DFT results

Task: estimate the r²SCAN+rVV10 result for an isolated slab of 12 cation layers cleaved from bulk rutile TiO2 (P42/mnm) along the (001) plane (bare) (remark: the same calculation in HSE06 missed its lab check; the k-mesh can miss a band edge).
Answer: average bulk-referenced IP of the two surfaces 5.96 eV

Q: What does binary-encounter-Bethe (BEB) theory on Hartree-Fock orbitals with an ωB97M-V threshold give for gaseous FeI2 (name: iron diiodide) (remark: not checked against measurements; its ionization threshold is unsure; Hartree-Fock's electronic state may differ from DFT's)?
A: The 70 eV total electron ionisation (EI) cross-section is 13.2 Å², the 100 eV total electron ionisation (EI) cross-section is 12.2 Å², the 200 eV total electron ionisation (EI) cross-section is 9.14 Å², the 500 eV total electron ionisation (EI) cross-section is 5.24 Å² and the 1000 eV total electron ionisation (EI) cross-section is 3.17 Å².